DFT results

[r²SCAN] tetragonal ThRh2Si2 (I4/mmm) (remark: without LO-TO splitting): highest phonon wavenumber at q = 0 (without LO–TO splitting) = 399 1/cm